r²SCAN with HSE06 band edges gives the point defect Se(O) in Ag5PO4Se (space group P4/nmm, no. 129) (under the most favorable growth conditions for the defect) a formation energy with Fermi level at valence band top (charge 0) of 1.69 eV.

r²SCAN with HSE06 band edges gives the point defect Bi(Pb) in Pb2BO3Br (space group P321, no. 150) (under the most favorable growth conditions for the defect) (remark: further charges may be stable) a formation energy with Fermi level in mid gap of 0.51 eV.

DFT (r2SCAN) gives a neutral N vacancy in Ge3N4 (space group P31c) (site 6c at 0.0 0.68 0.04, N-rich) a unrelaxed formation energy of 3.60 eV and a change of net moment of 1 μB.

r²SCAN+rVV10 predicts that the (010) facet of tin(II) sulfide (SnS) (space group Cmcm, no. 63) (Sn termination above S, from the bulk band edges) has an electron affinity of 4.04 eV. Measurements on SnS (Pnma) find an electron affinity of 3.65 eV (single crystal, 300 K, XPS and IPES).

DFT (r2SCAN) predicts that the (001) surface of La3Ni4Al2 (space group C2/m) (ending in La over Ni) has a work function of 2.26 eV.

DFT (r2SCAN) gives the Cl(Te)–Al(Zn) complex in zinc telluride (ZnTe) (space group F-43m, no. 216) (remark: Al_Zn–Cl_Te can rearrange into a lower defect) a binding energy (positive if they attract) (Al_Zn(+1) + Cl_Te(+1) → Al_Zn–Cl_Te(+2)) of -0.19 eV.

r²SCAN+rVV10 with HSE06 band edges gives the point defect B(Ge) in In2GeSe (space group I-42d, no. 122) a transition level above valence band (0/-1) of 0.04 eV and a transition level below conduction band (0/-1) of 0.45 eV.

DFT (r2SCAN) predicts that the (001) surface of SrGa2(P2O7)2 (space group P-1) (ending in half a plane of Ga over O) has an outer atoms move out from slab middle (Ga) of -0.66 Å.